compound & space group & system & theory & harmonic mean of the directional hole effective masses [m_0] \\
\hline
monoclinic Ga2ZnAg2S5 & Cm & biaxially strained by -1.5% in the (001) plane, cell otherwise fixed & WC & 0.754 \\